compound	space group	theory	remark	enthalpy of mixing ΔH_mix from the Fm-3m end members CdO and ZnO [meV per atom]
ZnCd3O4	Pm-3m	PET-OMAD-S (machine-learned potential)	doubtful: the cell and its end members may not have kept one structure	69.99